Calculated properties

Compound & Space group & System & Functional & Remark & Result \\
\hline
BaF2 & Fm-3m & fluorite-type structure, in tension along [100], other stresses relaxed & RPBE & past the first instability in r2SCAN & true stress at 17.5% tensile strain 11.4 GPa; true stress at 20% tensile strain 13.0 GPa; true stress at 22.5% tensile strain 14.5 GPa; true stress at 25% tensile strain 15.9 GPa; true stress at 27.5% tensile strain 17.2 GPa; true stress at 30% tensile strain 18.4 GPa \\
Ru & P6_3/mmc, no. 194 & ordered alloy with rhenium at a site fraction x = 1/16 on the ruthenium sublattice, P-6m2 Ru15Re cell, zero net charge, [0001] tensile loading, transverse and shear stresses relaxed & r2SCAN & - & true stress at 10.5% tensile strain 45.2 GPa; true stress at 11.1% tensile strain 45.2 GPa; true stress at 11.4% tensile strain 44.9 GPa; true stress at 11.8% tensile strain 44.6 GPa; true stress at 12.5% tensile strain 43.9 GPa; true stress at 15% tensile strain 40.2 GPa \\